Simulation summary

Within r²SCAN on r²SCAN+rVV10 geometries, one H2 molecule in amorphous SiO2 of low density (remark: not checked against measurements; the glass is a bond-switching model; in some cells the top is approximate, as no saddle converged, or one of the path's saddles is unconfirmed, so the barrier may be too low) is found to have a permeation energy barrier ΔE_perm (top of the easiest pathway through the glass, with the free gas as zero), median value for 5 cells of 0.02 eV and an activation energy for diffusion, from the most stable site to the top of the easiest path through the glass (median of 5 cells) of 0.07 eV.
Within r²SCAN on r²SCAN+rVV10 geometries, one Ar atom in amorphous hydrogenated silicon carbonitride (a-SiCN:H) containing 21 at.% hydrogen (Si46N32C26H28 model) (at the diffusion bottleneck of one supercell, ring containing 11 Si, 5 C and 6 N, centred 1.69 Å from the nearest atom of the undistorted network, closest approach Ar···H 2.24 Å) (remark: not checked against measurements; the glass is a bond-switching model) is found to have a gas permeation barrier, taken as the maximum insertion energy along the easiest path through the glass with respect to the free gas of 1.06 eV and a diffusion barrier (highest point on the lowest-barrier path through the glass, relative to the lowest-energy site) of 1.00 eV.
Within rev-vdW-DF2 on r²SCAN+rVV10 geometries, one He atom in non-crystalline Al2O3 (at the bottleneck of one cell, in a ring of 5 Al and 5 O atoms, centered 1.76 Å from the nearest atom of the unperturbed glass, shortest contact He–Al 1.86 Å) (remark: not checked against measurements; a learned potential made the glass) is found to have a gas permeation barrier, taken as the maximum insertion energy along the easiest path through the glass with respect to the free gas of 1.47 eV and a diffusion barrier (highest point on the lowest-barrier path through the glass, relative to the lowest-energy site) of 1.33 eV.
One Ar atom in amorphous hydrogenated silicon carbonitride (a-SiCN:H) containing 39 at.% hydrogen (Si36N22C28H54 model) (at the bottleneck in one periodic cell, closest contact 2.62 Å between Ar of the gas and H of the glass, opening centred 1.81 Å from the nearest atom of the undisturbed structure) was studied in PBE0-D3(BJ) on r²SCAN+rVV10 geometries (remark: not checked against measurements; the glass is a bond-switching model), where its gas permeation barrier, taken as the maximum insertion energy along the easiest path through the glass with respect to the free gas equals 0.22 eV and its diffusion barrier (highest point on the lowest-barrier path through the glass, relative to the lowest-energy site) equals 0.45 eV.
Within r²SCAN on r²SCAN+rVV10 geometries, one Ar atom in Si27C18O45H54 model of porous organosilicate glass (SiCOH) with two methyls for every three silicon atoms (at the bottleneck in one periodic cell, closest contact 2.98 Å between Ar of the gas and H of the glass, opening centred 2.87 Å from the nearest atom of the undisturbed structure) (remark: not checked against measurements; the glass is a bond-switching model; the top is approximate, as no saddle converged) is found to have a gas permeation barrier, taken as the maximum insertion energy along the easiest path through the glass with respect to the free gas of -0.02 eV and a diffusion barrier (highest point on the lowest-barrier path through the glass, relative to the lowest-energy site) of 0.03 eV.
One H2 molecule in hydrogenated amorphous Si network (H12Si108) in which 10% of the atoms are H (at the bottleneck of one cell, 8-membered Si ring, centered 1.19 Å from the nearest atom of the unperturbed glass, shortest contact H–H 1.62 Å) was studied in r²SCAN on r²SCAN+rVV10 geometries (remark: not checked against measurements; a learned potential made the glass; for the intact gas, which may also react with the glass), where its gas permeation barrier, taken as the maximum insertion energy along the easiest path through the glass with respect to the free gas equals 1.58 eV and its diffusion barrier (highest point on the lowest-barrier path through the glass, relative to the lowest-energy site) equals 1.62 eV.
One HCl molecule in amorphous SiO2 (OH/Si = 1/6, modeled as Si36O75H6) (at the bottleneck in one periodic cell, closest contact 1.60 Å between H of the gas and O of the glass, opening centred 0.51 Å from the nearest atom of the undisturbed structure) was studied in r²SCAN on r²SCAN+rVV10 geometries (remark: not checked against measurements; the glass is a bond-switching model; the top is approximate, as no saddle converged), where its gas permeation barrier, taken as the maximum insertion energy along the easiest path through the glass with respect to the free gas equals 1.00 eV and its diffusion barrier (highest point on the lowest-barrier path through the glass, relative to the lowest-energy site) equals 1.19 eV.
One N2 molecule in Si44N62H26 supercell representing amorphous SiN:H with 20 at% H (at the bottleneck of one simulation cell, in a ring of 7 Si and 7 N, centered 1.82 Å from the nearest atom of the unperturbed glass, shortest contact N–H 2.21 Å) was studied in rev-vdW-DF2 on r²SCAN+rVV10 geometries (remark: not checked against measurements; the glass is a bond-switching model; for the intact gas, which may also react with the glass), where its gas permeation barrier, taken as the maximum insertion energy along the easiest path through the glass with respect to the free gas equals 2.79 eV and its diffusion barrier (highest point on the lowest-barrier path through the glass, relative to the lowest-energy site) equals 2.25 eV.